## Re3Mo3InSe8 (R3, rhombohedral)
r²SCAN+rVV10 results
enthalpy of formation: -0.52 eV per atom

## Be2GaC (P-3m1)
DFT-r2SCAN results
enthalpy of formation: -0.15 eV per atom

## NdTeSe (P4/nmm, tetragonal)
r²SCAN+rVV10 results
enthalpy of formation: -1.69 eV per atom

## OsRuRe2 (P-6m2, hexagonal)
DFT-r2SCAN results
enthalpy of formation: -0.08 eV per atom

## chalcopyrite Ga2SbAs
r²SCAN+rVV10 results
enthalpy of formation: -0.31 eV per atom

## Mo4Ta8LiN16 (P4/mmm, tetragonal)
DFT-r2SCAN results
enthalpy of formation: -1.00 eV per atom

## Cu3Si (Pmmn)
DFT-r2SCAN results
enthalpy of formation: -0.06 eV per atom
lab value: Cu3Si (phase not stated): formation enthalpy = -13.6 kJ/mol

## YInTeSe (R3m)
HSE06+D3 results
enthalpy of formation: -1.30 eV per atom

## V2CuCa2KO8 (P-1, triclinic)
DFT-HSE06 results
enthalpy of formation: -2.47 eV per atom

## Bi2Se2S (Pnma, orthorhombic)
HSE06+D3 results
enthalpy of formation: -0.42 eV per atom

## SnSbSe3 (P-3m1, trigonal)
DFT-r2SCAN results
enthalpy of formation: -0.32 eV per atom

## AlBAs2 (I-42d, tetragonal)
DFT-r2SCAN results
enthalpy of formation: -0.22 eV per atom

## In3Rh2 (P-3m1, trigonal), no spin
DFT-r2SCAN results
enthalpy of formation: -0.46 eV per atom

## TiScSbO6 (P4_2nm, tetragonal)
DFT-HSE06 results
enthalpy of formation: -2.66 eV per atom

## Zn2Au (Pnma, orthorhombic)
DFT-r2SCAN results
enthalpy of formation: -0.20 eV per atom

## CoBe3S4 (P-43m, cubic)
DFT-r2SCAN results
enthalpy of formation: -1.00 eV per atom